DFT results

r²SCAN run on ZnAlON (Pca21, #29) finished: electrons per atom (filled shells, Zn 3d) = 9.9, band centre from the valence band top (filled shells, Zn 3d) = -5.75 eV, electrons per atom (filled shells, Al 3p) = 0.8, band centre from the valence band top (filled shells, Al 3p) = -5.30 eV, electrons per atom (filled shells, O 2p) = 5.2, band centre from the valence band top (filled shells, O 2p) = -5.44 eV
r²SCAN run on EuAu5In (I-4m2, #119) finished: nearest neighbours (Au–In) = 2.73 Å, nearest neighbours (Au–Au) = 2.81 Å, nearest neighbours (Eu–Au) = 3.13 Å
r²SCAN+rVV10 run on C4H6N2O4 (P-1, #2) finished: formation energy = -0.6 eV/atom
r²SCAN run on Sr2TaN3 (Cmcm, #63) finished: nearest neighbours (Ta–N) = 1.88 Å, nearest neighbours (Sr–N) = 2.56 Å
r²SCAN run on HgPdRh2O6 (Cmmm, #65) finished: permittivity at 633 nm (ε1) = 11, permittivity at 633 nm (ε2) = 4.2
r²SCAN+rVV10 run on Ca5Bi3 (P63/mcm, #193) finished: volume = 32 Å³/atom
r²SCAN run on La2PtAgGe4 (Amm2) finished: absorption of a small sphere in water (400 to 700 nm) = 16 μm²/μm³, absorption of a small sphere in water (700 to 1350 nm) = 5.2 μm²/μm³
r²SCAN run on W5Mo (C2/m) finished: electrons per atom (filled shells, W 5d) = 4.9, band centre from the Fermi level (filled shells, W 5d) = -3.23 eV, electrons per atom (filled shells, Mo 4d) = 5.2, band centre from the Fermi level (filled shells, Mo 4d) = -3.14 eV
r²SCAN run on Pd2Pt3Cu4 (C2/m) finished: formation energy = -0.1 eV/atom
r²SCAN run on La3In7 (Cmmm) finished: unscreened plasma energy of free electrons = 3.24 eV, least unscreened plasma energy over polarisations = 2.83 eV, lowest plasmon = 11.75 eV, plasmonic quality −ε1/ε2 at 633 nm = 0.62, sunlight absorbed by an opaque piece = 31 %, daylight through a 10 nm film = 21 %
r²SCAN+rVV10 run on Ba2Au3ZnBi4 (P-4m2, #115) finished: resistivity times mean free path along worst axis = 144 ×10⁻¹⁶ Ω m²
r²SCAN+U+rVV10 run on ZnMn2Cl6 (C2/c, #15) finished: net magnetic moment = 0.0 μB/atom
r²SCAN + SOC run on arsenolite (As4O6) (Fd-3m) finished: valence spin splitting = 0.00 meV, valence spin splitting coefficient α = 0.00 eV Å, conduction spin splitting = 0.00 meV, conduction spin splitting coefficient α = 0.00 eV Å
r²SCAN+U run on Ca2NiOsO6 (P21/c) finished: quadrupole coupling size (Ni) = 4.95 MHz, highest NQR line (Ni) = 2.64 MHz
r²SCAN run on Nb4Co5Sb5 (I-4, #82) finished: volume = 18 Å³/atom
r²SCAN shifted to the HSE06 gap run on LaCuF6 (R-3m) finished: refractive index at long wavelengths = 1.76, electronic permittivity = 3.09, refractive index at 589 nm = 1.81, birefringence at long wavelengths = 0.109, birefringence at 589 nm = 0.132, Abbe number = 17
r²SCAN run on NiIr2 (Pnma) finished: sizes of spin moments (with spin-orbit coupling, Ni) = 0.56 μB, sizes of spin moments (with spin-orbit coupling, Ir) = 0.23 μB, net spin moment (with spin-orbit coupling) = 0.98 μB per formula unit
r²SCAN run on Na2Tl2PdO6 (C2/m, #12) finished: formation energy = -1.0 eV/atom
r²SCAN+rVV10 run on Cs3Sn2Br3Cl4 (Immm) finished: mean electron effective mass = 0.20 m_e
HSE run on Li12PuN6 (R-3, #148) finished: calculated least direct gap = 2.19 eV
HSE run on Cs3Pm2YS6 (C2/m, #12) (remark: 4f levels left out) finished: calculated least direct gap = 3.30 eV
r²SCAN run on MgIrPdZn (Pmmm, #47) finished: unscreened plasma energy of free electrons = 5.71 eV, least unscreened plasma energy over polarisations = 4.86 eV, lowest plasmon = 15.84 eV, plasmonic quality −ε1/ε2 at 633 nm = 0.21, sunlight absorbed by an opaque piece = 39 %, daylight through a 10 nm film = 22 %
r²SCAN run on CrMnFe2N (P4/mmm) finished: plasma frequency = 3.75 eV, rms Fermi velocity = 2.54 ×10⁵ m/s, resistivity times mean free path = 10.6 ×10⁻¹⁶ Ω m², lowest plasma frequency = 3.35 eV, highest plasma frequency = 3.94 eV, resistivity times mean free path along best axis = 9.78 ×10⁻¹⁶ Ω m²
r²SCAN shifted to the HSE06 gap run on Ra2HfSnO6 (Fm-3m) finished: onset of direct absorption at 10 per μm = 6.23 eV, direct absorption at 589 nm = 0.00 per μm, efficiency of an ideal solar cell 0.5 μm thick by direct absorption = 0.0 %
r²SCAN run on Sc3CuZn3 (Imm2, #44) finished: plasma frequency = 3.54 eV, rms Fermi velocity = 3.60 ×10⁵ m/s, resistivity times mean free path = 15.5 ×10⁻¹⁶ Ω m², lowest plasma frequency = 2.35 eV, highest plasma frequency = 4.63 eV, resistivity times mean free path along best axis = 9.93 ×10⁻¹⁶ Ω m²
r²SCAN run on Ca2AuGa3 (Cm, #8) finished: plasma frequency = 4.01 eV, rms Fermi velocity = 5.65 ×10⁵ m/s, resistivity times mean free path = 19.5 ×10⁻¹⁶ Ω m², lowest plasma frequency = 3.46 eV, highest plasma frequency = 4.65 eV, resistivity times mean free path along best axis = 15.3 ×10⁻¹⁶ Ω m²
r²SCAN+rVV10 shifted to the HSE06 gap run on C5H10Cl2CuN4 (P-1, #2) finished: refractive index at long wavelengths = 1.66, electronic permittivity = 2.76, refractive index at 589 nm = 1.69, birefringence at long wavelengths = 0.202, birefringence at 589 nm = 0.227, Abbe number = 33
HSE run on NaAl2O2(PO4) (C2/c) finished: calculated least direct gap = 6.47 eV, calculated band gap with spin-orbit coupling = 6.43 eV
r²SCAN+rVV10 run on La2ONAt (C2/m, #12) finished: electrons per atom (filled shells, La 5d) = 1.5, band centre from the valence band top (filled shells, La 5d) = -2.22 eV, electrons per atom (filled shells, La 4f) = 0.2, band centre from the valence band top (filled shells, La 4f) = -1.40 eV, electrons per atom (filled shells, O 2p) = 4.7, band centre from the valence band top (filled shells, O 2p) = -2.87 eV
r²SCAN+rVV10 run on RbScIn2Br6 (R-3, #148) finished: electron density of states mass = 6.7 m_e, effective density of conduction states at 300 K = 4.4e+20 per cm³, distance to the next conduction band = 0.00 eV, hole mass = 3.0 m_e, hole density of states mass = 3.4 m_e, effective density of valence states at 300 K = 1.5e+20 per cm³
r²SCAN run on KAs4O6(N3) (P6/mmm) finished: gap slope with pressure = 136 meV/GPa, calculated gap slope with log volume = -3.45 eV, calculated least direct gap slope with log volume = -0.68 eV, hydrostatic bulk modulus = 25.5 GPa
r²SCAN run on LaSc2In3 (P4/mmm) finished: elastic constant (C11) = 72.2 GPa, elastic constant (C12) = 59.0 GPa, elastic constant (C13) = 55.7 GPa, elastic constant (C33) = 88.7 GPa, elastic constant (C44) = 54.2 GPa, elastic constant (C66) = 52.3 GPa